Calculated properties

According to PBE0-D3(BJ)//ωB97X-D3(BJ), the gas-phase dissociative ionization e⁻ + AlCl2(NHMe) → AlCl2⁺ + NHMe + 2 e⁻ (remark: not checked against measurements) has a 0 K thermochemical threshold energy of 11.98 eV.
According to r²SCAN+rVV10, GaMe3 adsorbed on hydroxylated wurtzite ZnO(0001), with 5.6 bridging OH per nm² (coverage 0.92 per nm², intact) (remark: the slab has an unscreened polarization field; at best metastable, as a reacted form is lower in r2SCAN+rVV10; a bond of the surface opens) has a deformation energy of the substrate of 0.80 eV, a distortion energy of the adsorbate, E_dist,ads of 0.57 eV, an E_int between the deformed adsorbate and surface of -3.09 eV and an adsorption energy contribution from nonlocal vdW correlation of -0.40 eV.
At the DFT-HSE06 level, an N atom (bonded to 1 H at 1.03 Å, 2 Si at 1.90 to 1.91 Å and 1 Ga at 2.11 Å; 4.0 Å from the defect's centre; 1.4 Å into the amorphous Si3N4 from the interface at the Ga face (0001) of GaN) at a Ga dangling bond (backed by three N) (charge +1; 1.1 Å into the GaN from the interface at the Ga face (0001) of GaN) in a stack of slab of GaN with Si3N4-covered polar faces (remark: one small model of the interface) shows a N IAO charge (ground state) of -0.85 e.
At the r²SCAN on r²SCAN+rVV10 geometries level, a C atom (bonded to H and 2 C; one of 3 alike) of intact adsorbed MgCp2 on Ru(0001)-(2×2) with 0.25 ML of O in hcp sites (coverage 0.99 per nm²) (remark: partly dissociated, with a bond stretched by over 18%) shows an atoms-in-molecules (AIM) charge on C in the ground state of -0.07 e, a QTAIM charge of C in the presence of the core hole, including the hole's charge of -1.24 e, a change in adsorbate Bader electron population from the ground state to the core-hole state (overestimates electron transfer) of 0.56 and a difference between the highest and lowest initial-state C 1s shifts of like atoms of 0.36 eV.